oxygen-vacancy–hydrogen complex near the interface of Al2O3-capped GaN(0001), 2.7 Å into amorphous Al2O3 from interface 1 (Ga face, (0001), of GaN)
functional: hybrid DFT (HSE06)
remark: one site in one model; this method missed its lab check
Fermi contact coupling of 27Al at the atom carrying the most spin, charge state 0: 1043.2 MHz